[DD-PBE0 on HSE06 geometries] m-hafnia, C on the O site adjacent to Zr on the Hf site (C_{O}–Zr_{Hf}), charge +1, spin 1/2, on the O site with 3 Hf at a mean 2.08 Å, about C1 symmetry, nucleus: Hf with 7 O at 2.05 to 2.24 Å, 2.99 Å from the atom with the most spin: Voronoi spin population of the atom = 0.010 electrons